DFT results

tetragonal SnCd$_4$Se$_5$ (I$\bar{4}$, No. 82), +3% (001) biaxial strain by PET-MAD-S 1.6 (machine-learned potential) -> E$_{strained}$ − E$_{unstrained}$ 4.396 meV/atom, avg. in-plane stress (+ = tension) 0.751 GPa
orthorhombic ZrRhPdAu (Pmmm, No. 47) by PET-MAD-S 1.6 (machine-learned potential) -> formation energy per atom -0.73 eV/atom